{"compound": "the aqueous cleavage of the Si-Si bond of SiH(SiH3)2-SiH3 (a cluster model of silicon) by F⁻ with NH4⁺", "system": "3 further explicit waters, etchant at 1 mol/L, its parts already together, an alternative to the lowest path found, associative path", "method": "PBE0-D3(BJ)/SMD//B3LYP-D4", "remark": "this method missed its lab check; rough, as a constrained structure stands in for a saddle", "Gibbs energy barrier at 25 °C (largest rise from the reactants or any minimum reached first) [kJ/mol]": 129.7}
{"compound": "Si–N bond cleavage by HF together with H₃O⁺ in the silicon nitride cluster model Si(NHSiH₃)₂(OH)-NHSiH₃ in aqueous solution", "system": "associative mechanism, 3 additional explicit waters, preformed etchant complex at 1 mol/L", "method": "r²SCAN-D4/SMD//B3LYP-D4", "remark": "this method missed its lab check; ωB97M-V's Si-N barriers are far below those from measured etch rates", "Gibbs energy barrier at 25 °C (largest rise from the reactants or any minimum reached first) [kJ/mol]": 30.6, "log10 of the Eyring rate per bond in s⁻¹ (25 °C, 1 mol/L of preassociated etchant)": 7.4}
{"compound": "reaction of the OH⁻ anion with Ge(GeH₃)₂(OH)–SiH₃ (model compound for SiGe) that cleaves the Ge–Si linkage in water", "system": "microsolvated by 3 extra waters, 1 mol/L etchant, associative route", "method": "r²SCAN-D4/SMD//B3LYP-D4", "remark": "this method missed its lab check; ωB97M-V's barriers for Ge and SiGe are far above those from measured etch rates", "Gibbs energy barrier at 25 °C (largest rise from the reactants or any minimum reached first) [kJ/mol]": 85.7, "log10 of the Eyring rate per bond in s⁻¹ (25 °C, 1 mol/L of etchant)": -2.2}
{"compound": "F⁻-mediated splitting of YCl₂(H₂O)-OY(OH)₂(H₂O) (Y₂O₃ model cluster) at its Y–O bond under aqueous conditions", "system": "3 additional explicit waters, etchant concentration 1 mol L⁻¹, via initial coordination of the entering ligand to the metal, not the lowest route located", "method": "PBE0-D3(BJ)/SMD//B3LYP-D4", "remark": "this method missed its lab check; the metal has fewer neighbors than in many solids, so may react far more easily than its film; the metal may hold too few waters; ωB97M-V's barriers on metals are below measured ones; forms with a further bridge, which can be much lower, were left out", "Gibbs energy barrier at 25 °C (largest rise from the reactants or any minimum reached first) [kJ/mol]": 43.2}
{"compound": "aqueous Si(OH)₃-NHBH₂ + HF + H₃O⁺ reaction (Si–N cleavage, SiBN cluster model)", "system": "associative mechanism, 3 additional explicit waters, preformed etchant complex at 1 mol/L", "method": "r²SCAN-D4/SMD//B3LYP-D4", "remark": "this method missed its lab check; ωB97M-V's Si-N barriers are far below those from measured etch rates", "Gibbs energy barrier at 25 °C (largest rise from the reactants or any minimum reached first) [kJ/mol]": 57.6, "log10 of the Eyring rate per bond in s⁻¹ (25 °C, 1 mol/L of preassociated etchant)": 2.7}
{"compound": "oxidative attack of HO₂⁻ on the Si–Si bond of the SiF₃–SiH₃ cluster model of Si in water", "system": "reactants plus 3 explicit H2O, etchant conc. 1 M, multistep oxidative route", "method": "ωB97M-V/SMD//B3LYP-D4", "remark": "this method missed its lab check", "Gibbs energy barrier at 25 °C (largest rise from the reactants or any minimum reached first) [kJ/mol]": 66.2, "log10 of the Eyring rate per bond in s⁻¹ (25 °C, 1 mol/L of etchant)": 1.2}
{"compound": "aqueous cleavage of the Si-O bond of SiF-O at a corner of the cage Si4O6, whose other corners bear H (a cluster model of SiO2) by HF2⁻", "system": "3 additional explicit waters, etchant concentration 1 mol/L, associative mechanism, alternative to the lowest-energy path located", "method": "ωB97M-V/C-PCM//B3LYP-D4", "remark": "this method missed its lab check", "Gibbs energy barrier at 25 °C (largest rise from the reactants or any minimum reached first) [kJ/mol]": 38.6}
{"compound": "the aqueous cleavage of the Si-Si bond of SiH-Si at a corner of a ten-atom cage cut from silicon and capped with H, as on a (111) face (a cluster model of silicon) by OH⁻", "system": "3 further explicit waters, etchant at 1 mol/L, direct path with no adduct", "method": "PBE0-D3(BJ)/SMD//B3LYP-D4", "remark": "this method missed its lab check", "Gibbs energy barrier at 25 °C (largest rise from the reactants or any minimum reached first) [kJ/mol]": 69.2, "log10 of the Eyring rate per bond in s⁻¹ (25 °C, 1 mol/L of etchant)": 0.7}
{"compound": "aqueous cleavage of the Zn-O bond of Zn(OH)(H2O)2-OSn(OH)3 (a cluster model of an oxide of In, Ga, Zn or Sn, such as IGZO or ITO) by oxalic acid", "system": "3 additional explicit H₂O, etchant at 1 mol L⁻¹, path starting with binding of the new group at the metal center", "method": "PBE0-D3(BJ)/SMD//B3LYP-D4", "remark": "this method missed its lab check; the vibrations don't confirm a saddle; the metal has fewer neighbors than in many solids, so may react far more easily than its film; the metal may hold too few waters; ωB97M-V's barriers on metals are below measured ones; forms with a further bridge, which can be much lower, were left out", "Gibbs energy barrier at 25 °C (largest rise from the reactants or any minimum reached first) [kJ/mol]": 32.7, "log10 of the Eyring rate per bond in s⁻¹ (25 °C, 1 mol/L of etchant)": 7.1}
{"compound": "attack of HF₂⁻ in water that cleaves the Si–N bond at the Si(NH₂)-NH corner of a Si₄(NH)₆ cage (a model of silicon nitride with the other corners H-capped)", "system": "3 additional explicit waters, etchant concentration 1 mol/L, associative mechanism, alternative to the lowest-energy path located", "method": "PBE0-D3(BJ)/SMD//B3LYP-D4", "remark": "this method missed its lab check; ωB97M-V's Si-N barriers are far below those from measured etch rates", "Gibbs energy barrier at 25 °C (largest rise from the reactants or any minimum reached first) [kJ/mol]": 42.7}
{"compound": "Ge-H bond scission by HF in Ge(GeH₃)(OH)₂-H (a Ge model cluster) in water", "system": "microsolvated by 3 extra waters, 1 mol/L etchant, associative route", "method": "LC-ωPBE-D3(BJ)/SMD//B3LYP-D4", "remark": "this method missed its lab check; ωB97M-V's barriers for Ge and SiGe are far above those from measured etch rates", "Gibbs energy barrier at 25 °C (largest rise from the reactants or any minimum reached first) [kJ/mol]": 124.9, "log10 of the Eyring rate per bond in s⁻¹ (25 °C, 1 mol/L of etchant)": -9.1}
{"compound": "the aqueous oxidation of the Si-Si bond of Si(OSiH3)(SiH3)(OH)-SiH3 (a cluster model of silicon with oxygen) by HO2⁻", "system": "3 further explicit waters, etchant at 1 mol/L, multistep oxidation", "method": "PBE0-D3(BJ)/SMD//B3LYP-D4", "remark": "this method missed its lab check", "Gibbs energy barrier at 25 °C (largest rise from the reactants or any minimum reached first) [kJ/mol]": 37.7, "log10 of the Eyring rate per bond in s⁻¹ (25 °C, 1 mol/L of etchant)": 6.2}
{"compound": "Si–Si bond cleavage in the silicon cluster model Si(SiH₃)(OH)₂-SiH₃ by HF and acetic acid in aqueous solution", "system": "associative mechanism, 3 additional explicit waters, preformed etchant complex at 1 mol/L", "method": "PBE0-D3(BJ)/SMD//B3LYP-D4", "remark": "this method missed its lab check", "Gibbs energy barrier at 25 °C (largest rise from the reactants or any minimum reached first) [kJ/mol]": 68.0, "log10 of the Eyring rate per bond in s⁻¹ (25 °C, 1 mol/L of preassociated etchant)": 0.9}
{"compound": "the aqueous cleavage of the Si-N bond of Si(NH2)3-NH2 (a cluster model of silicon nitride) by water", "system": "3 further explicit waters, in pure water, an alternative to the lowest path found, associative path", "method": "LC-ωPBE-D3(BJ)/SMD//B3LYP-D4", "remark": "this method missed its lab check; ωB97M-V's Si-N barriers are far below those from measured etch rates", "Gibbs energy barrier at 25 °C (largest rise from the reactants or any minimum reached first) [kJ/mol]": 74.6}
{"compound": "aqueous cleavage of the Si-Si bond of SiH(OH)-SiH2 in the ring SiH(OH)(SiH2)4 (a cluster model of amorphous silicon) by OH⁻", "system": "3 extra explicit H2O, [etchant] = 1 M, direct route, no adduct", "method": "r²SCAN-D4/SMD//B3LYP-D4", "remark": "this method missed its lab check; a lower path may exist", "Gibbs energy barrier at 25 °C (largest rise from the reactants or any minimum reached first) [kJ/mol]": 74.8, "log10 of the Eyring rate per bond in s⁻¹ (25 °C, 1 mol/L of etchant)": -0.3}
{"compound": "Si–C bond cleavage in the SiC or SiCO cluster model Si(OH)F₂-CH₂SiH₃ by HF in aqueous solution", "system": "3 additional explicit waters, etchant concentration 1 mol/L, associative mechanism, alternative to the lowest-energy path located", "method": "ωB97M-V/C-PCM//B3LYP-D4", "remark": "this method missed its lab check", "Gibbs energy barrier at 25 °C (largest rise from the reactants or any minimum reached first) [kJ/mol]": 152.6}
{"compound": "germanium–hydrogen bond cleavage in GeF₃-H by HF under aqueous conditions", "system": "microsolvated by 3 extra waters, 1 mol/L etchant, associative route", "method": "ωB97M-V/SMD//B3LYP-D4", "remark": "this method missed its lab check; ωB97M-V's barriers for Ge and SiGe are far above those from measured etch rates", "Gibbs energy barrier at 25 °C (largest rise from the reactants or any minimum reached first) [kJ/mol]": 84.1, "log10 of the Eyring rate per bond in s⁻¹ (25 °C, 1 mol/L of etchant)": -1.9, "log10 of the second-order Eyring rate constant per bond in L mol⁻¹ s⁻¹ (25 °C, dilute limit)": -1.9}
{"compound": "aqueous-phase Si–Cl hydrolysis of SiCl₃-Cl by H2O", "system": "+3 explicit H2O, pure H2O, associative, not the lowest path found", "method": "DLPNO-CCSD(T)/CBS//B3LYP-D4 plus ωB97M-V/SMD solvation", "remark": "this method missed its lab check", "Gibbs energy barrier at 25 °C (largest rise from the reactants or any minimum reached first) [kJ/mol]": 55.3}
{"compound": "oxidative attack of HO₂⁻ on the Si–Si bond of the Si(OH)₃–SiH₃ cluster model of Si in water", "system": "1 further explicit water, etchant at 1 mol/L, multistep oxidation", "method": "LC-ωPBE-D3(BJ)/SMD//B3LYP-D4", "remark": "this method missed its lab check; with so few waters the separated reactants lie too high, so the etchant seems too reactive", "Gibbs energy barrier at 25 °C (largest rise from the reactants or any minimum reached first) [kJ/mol]": 51.2, "log10 of the Eyring rate per bond in s⁻¹ (25 °C, 1 mol/L of etchant)": 3.8}
{"compound": "aqueous-phase Si–N bond breaking by HF in silicon nitride modeled by the Si(NH₂)₃-NHSi(OH)₃ cluster", "system": "microsolvated by 3 extra waters, 1 mol/L etchant, associative route", "method": "ωB97M-V/C-PCM//B3LYP-D4", "remark": "this method missed its lab check; probably overstates the barrier, as another protonated group would leave first; ωB97M-V's Si-N barriers are far below those from measured etch rates", "Gibbs energy barrier at 25 °C (largest rise from the reactants or any minimum reached first) [kJ/mol]": 39.6, "log10 of the Eyring rate per bond in s⁻¹ (25 °C, 1 mol/L of etchant)": 5.9}
{"compound": "the aqueous cleavage of the Si-Si bond of SiH(OH)-SiH2 in the ring SiH(OH)(SiH2)4 (a cluster model of amorphous silicon) by water", "system": "3 further explicit waters, in pure water, an alternative to the lowest path found, associative path", "method": "ωB97M-V/C-PCM//B3LYP-D4", "remark": "this method missed its lab check", "Gibbs energy barrier at 25 °C (largest rise from the reactants or any minimum reached first) [kJ/mol]": 98.2}
{"compound": "the aqueous cleavage of the Ga-P bond of Ga(OH)2(H2O)-PH2 (a cluster model of GaP) by OH⁻", "system": "2 further explicit waters, etchant at 1 mol/L, an alternative to the lowest path found, hydrolysis", "method": "DLPNO-CCSD(T)/CBS//B3LYP-D4 plus ωB97M-V/SMD solvation", "remark": "this method missed its lab check; the metal has fewer neighbors than in many solids, so may react far more easily than its film; the metal may hold too few waters; ωB97M-V's barriers on metals are below measured ones", "Gibbs energy barrier at 25 °C (largest rise from the reactants or any minimum reached first) [kJ/mol]": 108.8}
{"compound": "rupture of the Ga–N bond of Ga(OH)₂(H₂O)-NHGa(OH)₂(H₂O) (a molecular model of GaN) on attack by acetic acid in water", "system": "3 additional explicit H₂O, etchant at 1 mol L⁻¹, path starting with binding of the new group at the metal center", "method": "ωB97M-V/C-PCM//B3LYP-D4", "remark": "this method missed its lab check; the metal has fewer neighbors than in many solids, so may react far more easily than its film; the metal may hold too few waters; ωB97M-V's barriers on metals are below measured ones; forms with a further bridge, which can be much lower, were left out", "Gibbs energy barrier at 25 °C (largest rise from the reactants or any minimum reached first) [kJ/mol]": 30.1, "log10 of the Eyring rate per bond in s⁻¹ (25 °C, 1 mol/L of etchant)": 7.5}
{"compound": "the aqueous cleavage of the Si-O bond of Si(OSiH3)2(OH)-OSiH3 (a cluster model of SiO2) by F⁻", "system": "3 further explicit waters, etchant at 1 mol/L, associative path", "method": "r²SCAN-D4/SMD//B3LYP-D4", "remark": "this method missed its lab check", "Gibbs energy barrier at 25 °C (largest rise from the reactants or any minimum reached first) [kJ/mol]": 64.8, "log10 of the Eyring rate per bond in s⁻¹ (25 °C, 1 mol/L of etchant)": 1.4}
{"compound": "the aqueous cleavage of the Y-O bond of Y(OH)2(H2O)-OY(OH)2(H2O) (a cluster model of Y2O3) by H2O2 (keeping its O-O bond)", "system": "3 further explicit waters, etchant at 1 mol/L, a path on which the metal first binds the new group", "method": "ωB97M-V/C-PCM//B3LYP-D4", "remark": "this method missed its lab check; the metal has fewer neighbors than in many solids, so may react far more easily than its film; the metal may hold too few waters; ωB97M-V's barriers on metals are below measured ones; forms with a further bridge, which can be much lower, were left out", "Gibbs energy barrier at 25 °C (largest rise from the reactants or any minimum reached first) [kJ/mol]": 66.6, "log10 of the Eyring rate per bond in s⁻¹ (25 °C, 1 mol/L of etchant)": 1.1}
{"compound": "aqueous cleavage of the Hf-O bond of Hf(OH)3-OTi(OH)3 (a cluster model of doped or mixed HfO2) by H2O2 (keeping its O-O bond)", "system": "3 additional explicit waters, etchant concentration 1 mol L⁻¹, via initial coordination of the entering ligand to the metal, not the lowest route located", "method": "PBE0-D3(BJ)/SMD//B3LYP-D4", "remark": "this method missed its lab check; the metal has fewer neighbors than in many solids, so may react far more easily than its film; the metal may hold too few waters; ωB97M-V's barriers on metals are below measured ones; forms with a further bridge, which can be much lower, were left out", "Gibbs energy barrier at 25 °C (largest rise from the reactants or any minimum reached first) [kJ/mol]": 70.0}
{"compound": "reaction of the HF₂⁻ anion with Sn(OH)₃–OSn(OH)₃ (model compound for SnO₂) that cleaves the Sn–O linkage in water", "system": "3 additional explicit H₂O, etchant at 1 mol L⁻¹, path starting with binding of the new group at the metal center", "method": "r²SCAN-D4/SMD//B3LYP-D4", "remark": "this method missed its lab check; the metal has fewer neighbors than in many solids, so may react far more easily than its film; the metal may hold too few waters; ωB97M-V's barriers on metals are below measured ones; forms with a further bridge, which can be much lower, were left out", "Gibbs energy barrier at 25 °C (largest rise from the reactants or any minimum reached first) [kJ/mol]": 45.2, "log10 of the Eyring rate per bond in s⁻¹ (25 °C, 1 mol/L of etchant)": 4.9}
{"compound": "hydrolytic cleavage of the Si-Si bond of Si(SiH₃)₂(OH)-SiH₃ in liquid water (cluster model for Si)", "system": "3 additional explicit water molecules, pure water, direct pathway without an adduct, not the lowest path found", "method": "r²SCAN-D4/SMD//B3LYP-D4", "remark": "this method missed its lab check", "Gibbs energy barrier at 25 °C (largest rise from the reactants or any minimum reached first) [kJ/mol]": 104.6}
{"compound": "reaction of the HF₂⁻ anion with SiF₃–OSiH₃ (model compound for SiO₂) that cleaves the Si–O linkage in water", "system": "microsolvated by 3 extra waters, 1 mol/L etchant, associative route", "method": "LC-ωPBE-D3(BJ)/SMD//B3LYP-D4", "remark": "this method missed its lab check; rough, as its top isn't a saddle", "Gibbs energy barrier at 25 °C (largest rise from the reactants or any minimum reached first) [kJ/mol]": 30.7, "log10 of the Eyring rate per bond in s⁻¹ (25 °C, 1 mol/L of etchant)": 7.4}
{"compound": "aqueous cleavage of the Si-Si bond of Si(BH3⁻)(SiH3)(OH)-SiH3 (a cluster model of silicon with boron) by water", "system": "model with 3 extra explicit waters, reacting directly in pure water without forming an adduct", "method": "LC-ωPBE-D3(BJ)/SMD//B3LYP-D4", "remark": "this method missed its lab check", "Gibbs energy barrier at 25 °C (largest rise from the reactants or any minimum reached first) [kJ/mol]": 126.5, "log10 of the Eyring rate per bond in s⁻¹ (25 °C, in pure water)": -9.4}
{"compound": "Ge-Ge bond cleavage by aqueous HF in the GeH(GeH₃)(SiH₃)-GeH₃ cluster model of SiGe", "system": "3 extra explicit H2O, [etchant] = 1 M, direct route, no adduct", "method": "ωB97M-V/SMD//B3LYP-D4", "remark": "this method missed its lab check; ωB97M-V's barriers for Ge and SiGe are far above those from measured etch rates", "Gibbs energy barrier at 25 °C (largest rise from the reactants or any minimum reached first) [kJ/mol]": 165.1, "log10 of the Eyring rate per bond in s⁻¹ (25 °C, 1 mol/L of etchant)": -16.1, "log10 of the second-order Eyring rate constant per bond in L mol⁻¹ s⁻¹ (25 °C, dilute limit)": -16.1}
{"compound": "reaction of the OH⁻ anion with Si(GeH₃)₃–GeH₃ (model compound for SiGe) that cleaves the Si–Ge linkage in water", "system": "3 additional explicit waters, etchant concentration 1 mol/L, direct mechanism with no adduct formation, alternative to the lowest-energy path located", "method": "r²SCAN-D4/SMD//B3LYP-D4", "remark": "this method missed its lab check; ωB97M-V's barriers for Ge and SiGe are far above those from measured etch rates", "Gibbs energy barrier at 25 °C (largest rise from the reactants or any minimum reached first) [kJ/mol]": 67.8}